{"formula": "amorphous InGaZnO4 of low density (5.53 g/cm³)", "case": "In atom (bonded to 5 O; 3.85 Å from the defect) at interstitial H (charge +1; as a hydroxyl; nearest metals Zn at 2.6 Å, In at 2.7 Å, In at 2.8 Å, Ga at 3.2 Å and Ga at 3.2 Å)", "xc": "HSE06 on r2SCAN geometries", "remark": "such values missed their lab check, which had only other elements; a learned potential made the glass; includes a lasting rearrangement of the glass", "quadrupole coupling constant C_Q of ¹¹⁵In [MHz]": -135}
{"formula": "a-InGaZnO (In:Ga:Zn = 3:1:1)", "case": "In atom (with a share of the trapped electrons; neighbours O at 2.16, 2.18, 2.18 and 2.59 Å; nearest metal Zn at 3.03 Å; 2.01 Å from the defect) at an O vacancy (charge 0; the missing O was bonded to 2 In and 1 Zn; nearest metals In at 2.0 Å, Zn at 2.1 Å, In at 2.6 Å, In at 2.7 Å and Ga at 3.4 Å)", "xc": "DFT-r2SCAN", "remark": "such values missed their lab check, which had only other elements; a learned potential made the glass; it may ionize in a larger cell", "quadrupole coupling constant C_Q of ¹¹⁵In [MHz]": 158, "electric field gradient asymmetry parameter": 0.62}
{"formula": "a-InGaO (In:Ga = 1:1)", "case": "In atom (with a share of the trapped electrons; neighbours O at 2.08, 2.14, 2.17 and 2.50 Å; nearest metal Ga at 2.55 Å; 2.19 Å from the defect) at an O vacancy (charge 0; the missing O was bonded to 1 In and 2 Ga; nearest metals Ga at 1.6 Å, In at 2.2 Å, Ga at 3.1 Å, Ga at 3.7 Å and In at 3.8 Å)", "xc": "DFT-r2SCAN", "remark": "such values missed their lab check, which had only other elements; a learned potential made the glass", "quadrupole coupling constant C_Q of ¹¹⁵In [MHz]": -346, "electric field gradient asymmetry parameter": 0.11}
{"formula": "a-InGaZnO (In:Ga:Zn = 3:1:2)", "case": "In atom (bonded to 6 O at 2.13 to 2.49 Å), pristine, quenched model 3", "xc": "r2SCAN with semicore states", "remark": "such values missed their lab check, which had only other elements; a learned potential made the glass", "quadrupole coupling constant C_Q of ¹¹⁵In [MHz]": 220}
{"formula": "a-InZnO (In:Zn = 5:1)", "case": "In atom (bonded to 6 O at 2.08 to 2.33 Å), pristine, quenched model 1", "xc": "HSE06 on r2SCAN geometries", "remark": "such values missed their lab check, which had only other elements; a learned potential made the glass", "quadrupole coupling constant C_Q of ¹¹⁵In [MHz]": 182}
{"formula": "a-InGaZnO (In:Ga:Zn = 1:3:2)", "case": "In atom (bonded to 6 O at 2.09 to 2.41 Å), pristine, quenched model 3", "xc": "HSE06 on r2SCAN geometries", "remark": "such values missed their lab check, which had only other elements; a learned potential made the glass; the sign means little, as η is near 1", "quadrupole coupling constant C_Q of ¹¹⁵In [MHz]": 88}
{"formula": "a-InGaO (In:Ga = 2:1)", "case": "In atom (bonded to 5 O; 3.13 Å from the defect) at interstitial H (charge +1; as a hydroxyl; nearest metals Ga at 2.3 Å, Ga at 2.5 Å, In at 2.7 Å, In at 3.1 Å and In at 3.3 Å)", "xc": "LAK on r2SCAN geometries", "remark": "such values missed their lab check, which had only other elements; a learned potential made the glass; includes a lasting rearrangement of the glass", "quadrupole coupling constant C_Q of ¹¹⁵In [MHz]": 134}
{"formula": "amorphous In-Ga oxide (In:Ga = 3:1)", "case": "In atom (neighbours O at 2.14, 2.20, 2.21, 2.33, 2.41 and 2.48 Å; H at 1.84 Å; nearest metal In at 3.33 Å; 1.84 Å from the defect) at interstitial H (charge -1; as H on metal; nearest metals In at 1.8 Å, In at 2.0 Å, Ga at 2.8 Å, In at 3.0 Å and Ga at 3.7 Å)", "xc": "LAK on r2SCAN geometries", "remark": "such values missed their lab check, which had only other elements; a learned potential made the glass; usually not the lowest form at this charge", "quadrupole coupling constant C_Q of ¹¹⁵In [MHz]": 209, "electric field gradient asymmetry parameter": 0.63}
{"formula": "a-InGaZnO (In:Ga:Zn = 10:1:1)", "case": "In atom (bonded to 4 O; 2.98 Å from the defect) at an O vacancy (charge +2; the missing O was bonded to 3 In; nearest metals In at 2.3 Å, In at 2.5 Å, In at 3.0 Å, In at 3.2 Å and In at 3.5 Å)", "xc": "HSE06 on r2SCAN geometries", "remark": "such values missed their lab check, which had only other elements; a learned potential made the glass; the sign means little, as η is near 1", "quadrupole coupling constant C_Q of ¹¹⁵In [MHz]": -235}
{"formula": "a-InGaZnO (In:Ga:Zn = 5:1:6)", "case": "In atom (bonded to 6 O at 2.14 to 2.26 Å), pristine, quenched model 4", "xc": "DFT-r2SCAN", "remark": "such values missed their lab check, which had only other elements; a learned potential made the glass", "quadrupole coupling constant C_Q of ¹¹⁵In [MHz]": 128, "electric field gradient asymmetry parameter": 0.56}
{"formula": "a-InGaZnO (In:Ga:Zn = 4:2:3)", "case": "In atom (bonded to 5 O at 2.07 to 2.20 Å), pristine, quenched model 6", "xc": "HSE06 on r2SCAN geometries", "remark": "such values missed their lab check, which had only other elements; a learned potential made the glass", "quadrupole coupling constant C_Q of ¹¹⁵In [MHz]": 260}
{"formula": "a-InGaZnO (In:Ga:Zn = 2:1:1)", "case": "In atom (bonded to 5 O; 3.69 Å from the defect) at an O vacancy (charge +2; the missing O was bonded to 3 In; nearest metals In at 2.2 Å, In at 2.5 Å, Ga at 2.7 Å, Zn at 2.7 Å and Zn at 2.8 Å)", "xc": "HSE06 on r2SCAN geometries", "remark": "such values missed their lab check, which had only other elements; a learned potential made the glass; includes a lasting rearrangement of the glass", "quadrupole coupling constant C_Q of ¹¹⁵In [MHz]": -313}
{"formula": "a-InZnO (In:Zn = 1:1)", "case": "In atom (bonded to 5 O at 2.05 to 2.28 Å), pristine, quenched model 1", "xc": "r2SCAN with semicore states", "remark": "such values missed their lab check, which had only other elements; a learned potential made the glass", "quadrupole coupling constant C_Q of ¹¹⁵In [MHz]": 210}
{"formula": "a-InGaZnO (In:Ga:Zn = 4:1:1)", "case": "In atom (bonded to 5 O at 2.05 to 2.31 Å), pristine, quenched model 1", "xc": "DFT-r2SCAN", "remark": "such values missed their lab check, which had only other elements; a learned potential made the glass", "quadrupole coupling constant C_Q of ¹¹⁵In [MHz]": 229, "electric field gradient asymmetry parameter": 0.69}
{"formula": "a-InGaZnO (In:Ga:Zn = 2:1:3)", "case": "In atom (bonded to 5 O at 2.06 to 2.27 Å), pristine, quenched model 1", "xc": "LAK on r2SCAN geometries", "remark": "such values missed their lab check, which had only other elements; a learned potential made the glass", "quadrupole coupling constant C_Q of ¹¹⁵In [MHz]": -231}
{"formula": "amorphous In2O3", "case": "In atom (bonded to 5 O; 2.85 Å from the defect) at interstitial H (charge +1; as a hydroxyl; nearest metals In at 2.6 Å, In at 2.6 Å, In at 2.9 Å, In at 3.0 Å and In at 3.2 Å)", "xc": "DFT-r2SCAN", "remark": "such values missed their lab check, which had only other elements; a learned potential made the glass", "quadrupole coupling constant C_Q of ¹¹⁵In [MHz]": -247, "electric field gradient asymmetry parameter": 0.80}
{"formula": "a-InGaZnO (In:Ga:Zn = 5:1:3)", "case": "In atom (bonded to 5 O; 3.33 Å from the defect) at an O vacancy (charge +2; the missing O was bonded to 2 In and 2 Zn; nearest metals In at 2.4 Å, Zn at 2.5 Å, Zn at 2.5 Å, In at 2.7 Å and Zn at 3.0 Å)", "xc": "DFT-r2SCAN", "remark": "such values missed their lab check, which had only other elements; a learned potential made the glass", "quadrupole coupling constant C_Q of ¹¹⁵In [MHz]": 245, "electric field gradient asymmetry parameter": 0.71}
{"formula": "a-InGaZnO (In:Ga:Zn = 2:1:2)", "case": "In atom (bonded to 6 O; 3.92 Å from the defect) at interstitial H (charge -1; as H on metal; nearest metals In at 1.9 Å, In at 2.0 Å, Zn at 3.1 Å, Zn at 3.2 Å and In at 3.3 Å)", "xc": "LAK on r2SCAN geometries", "remark": "such values missed their lab check, which had only other elements; a learned potential made the glass; the structure isn't a minimum in HSE06; usually not the lowest form at this charge; the sign means little, as η is near 1", "quadrupole coupling constant C_Q of ¹¹⁵In [MHz]": -150}
{"formula": "amorphous In-Ga-Zn oxide (In:Ga:Zn = 1:3:6)", "case": "In atom (bonded to 5 O at 2.08 to 2.19 Å), defect-free, quenched sample 2", "xc": "HSE06 on r2SCAN geometries", "remark": "such values missed their lab check, which had only other elements; a learned potential made the glass", "quadrupole coupling constant C_Q of ¹¹⁵In [MHz]": 162}
{"formula": "a-InGaZnO (In:Ga:Zn = 1:1:2)", "case": "In atom (bonded to 5 O; 3.95 Å from the defect) at interstitial H (charge -1; as H on metal; nearest metals Zn at 1.7 Å, Zn at 1.7 Å, Zn at 2.7 Å, In at 2.9 Å and Zn at 3.0 Å)", "xc": "HSE06 on r2SCAN geometries", "remark": "such values missed their lab check, which had only other elements; a learned potential made the glass; usually not the lowest form at this charge; the sign means little, as η is near 1", "quadrupole coupling constant C_Q of ¹¹⁵In [MHz]": -222}
{"formula": "a-InGaZnO (In:Ga:Zn = 2:3:1)", "case": "In atom (bonded to 5 O; 3.75 Å from the defect) at an O vacancy holding one H (charge -1; as H on metal; the missing O was bonded to 1 In and 2 Ga; nearest metals Ga at 2.0 Å, In at 2.1 Å, Ga at 2.2 Å, Ga at 2.6 Å and Ga at 3.4 Å)", "xc": "HSE06 on r2SCAN geometries", "remark": "such values missed their lab check, which had only other elements; a learned potential made the glass; it may ionize in a larger cell; metals trap two of the electrons, and in HSE06 such forms are almost never as stable as charge +1", "quadrupole coupling constant C_Q of ¹¹⁵In [MHz]": 245}
{"formula": "a-InZnO (In:Zn = 1:2)", "case": "In atom (bonded to 6 O; 2.91 Å from the defect) at interstitial H (charge -1; as a hydroxyl; nearest metals Zn at 2.5 Å, Zn at 2.5 Å, Zn at 2.7 Å, In at 2.9 Å and Zn at 3.1 Å)", "xc": "HSE06 on r2SCAN geometries", "remark": "such values missed their lab check, which had only other elements; a learned potential made the glass; it may ionize in a larger cell; metals trap two of the electrons, and in HSE06 such forms are almost never as stable as charge +1; includes a lasting rearrangement of the glass", "quadrupole coupling constant C_Q of ¹¹⁵In [MHz]": 264}
{"formula": "amorphous In-Ga-Zn oxide (In:Ga:Zn = 2:2:1)", "case": "In atom (bonded to 5 O; 3.47 Å from the defect) at interstitial H (charge -1; as a hydroxyl; nearest metals Ga at 2.4 Å, In at 2.4 Å, Zn at 2.5 Å, Zn at 2.7 Å and In at 3.1 Å)", "xc": "LAK on r2SCAN geometries", "remark": "such values missed their lab check, which had only other elements; a learned potential made the glass; metals trap two of the electrons, and in HSE06 such forms are almost never as stable as charge +1; includes a lasting rearrangement of the glass", "quadrupole coupling constant C_Q of ¹¹⁵In [MHz]": -249}